Simulation summary

1. RhAsSe (P2$_1$3, #198), P = 10 GPa: PBEsol lowest optical phonon at the zone centre (negative if imaginary) 127.5 cm⁻¹, mean electronic relative permittivity 19.79, long-wavelength refractive index (mean over directions) 4.449, birefringence (extraordinary less ordinary index) 0.000
2. InAlGa2Sb3As (Pm): PBEsol bulk modulus 51 GPa
3. Cd$_2$GeSiAs$_4$ (I-4, #82): WC (remark: doubtful: it includes the strain energy of another functional's geometry) energy of formation -0.07 eV/atom
4. SrPt$_2$Hg$_3$ (P6/mmm, #191): PBEsol lowest optical phonon at the zone centre (negative if imaginary) 20.25 cm⁻¹
5. Pd2AuZn3 (P4/mmm), +1% biaxial strain in the (001) plane: vdW-DF3-opt1 density of states within about 0.2 eV of the Fermi level 0.300 states/eV per atom, energy relative to the unstrained cell 0.775 meV/atom, mean in-plane stress, positive in tension 0.535 GPa
6. W$_3$SiGe$_5$ (C2, #5): HSE06 highest zone-centre vibration of the computed cell 360.2 cm⁻¹, energy of mixing from WSi2 and WGe2 in the P6222 structure 14.75 meV/atom
7. Ru$_2$Co$_2$Ni (P2/m, #10): rVV10 (remark: doubtful: it includes the strain energy of another functional's geometry) energy of formation 0.18 eV/atom
8. ScRuCo2C (P4/mmm): WC density of states within about 0.4 eV of the Fermi level 0.559 states/eV per atom, spin polarisation near the Fermi level -24.02 %, largest spin moment on one atom 0.527 μB
9. CsYHgBr$_6$ (P312, #149): MGGAC mean electron mass 1.04 m_e
10. Sc$_2$O$_3$ (R-3, #148): r²SCAN-L computed band gap 4.27 eV; vs measured: Sc2O3 (Ia-3): band gap = 6.0 eV (approximate)
11. Ca$_2$PdAu (Amm2, #38): HSEsol+SOC computed band gap 0.00 eV
12. Co$_2$Pt$_2$NiAl (P4mm, #99): MACE-MPA-0 (machine-learned potential) elastic constant C44 124.3 GPa, Poisson's ratio (Hill average) 0.306, longitudinal speed of sound in a polycrystal 4.944 km/s, transverse speed of sound in a polycrystal 2.613 km/s, elastic Debye temperature 370.2 K
13. CoInO$_4$ (P2$_1$/c, #14), same cell size and shape as IrInO$_4$: rMS-RPBEl computed band gap 0.00 eV
14. Cu3AgBr4 (P-43m): HSE06 computed band gap 2.07 eV
15. AgAu (Pmma, #51): HSE06 computed band gap 0.00 eV
16. MoW$_3$O$_{12}$ (P4, #75): PBEsol (remark: doubtful) mean electronic relative permittivity 7.319, long-wavelength refractive index (mean over directions) 2.705